Within DFT-LDA, the (110) surface of La4SbSe2S in Imma (12.2 Å film) is found to have a density of states within about 0.2 eV of the Fermi energy of 0.510 states/eV per atom.
A (010) surface slab of Ni₅Al (around 11 Å thick, {110} surface in the parent cubic setting, substitutional Pt on the outermost Ni sites) was studied in HSE06 hybrid DFT, where its density of states within about 0.2 eV of the Fermi energy equals 0.254 states/eV per atom, its spin polarisation near the Fermi level equals 10.13 % and its largest local magnetic moment (spin contribution) equals 1.042 μ_B.
Within HISS, a (100) surface slab of AgCu₄Al₂ (ca. 8 Å thick, in the ordered crystal's own setting) is found to have a density of states within about 0.2 eV of the Fermi energy of 0.318 states/eV per atom.
Within SOGGA, the (110) surface of Ni3B in I-4 (11.8 Å film) is found to have a density of states within about 0.2 eV of the Fermi energy of 0.807 states/eV per atom.